DFT results

Crystal, Space group, Functional, Remark, Mean electron effective mass [m_e]
SnZnSe2, "R3m, no. 160", PBE, doubtful, 0.16
Pb6SeS2Te3, "Cm, no. 8", PBEsol, doubtful, 0.13
Ga5P4As, Imm2, LDA, -, 0.07
Cs2PbSnI6, P4/mmm, r2SCAN, -, 0.12
Ge2SSe, P21/m, revPBE, -, 0.26
Sr2MnSnO6, "P-3m1, no. 164", PBE, -, 1.35
PbGeTi2O6, "I4mm, no. 107", r2SCAN, doubtful, 1.21
Au2BrCl, "I-4m2, no. 119", LDA, -, 0.12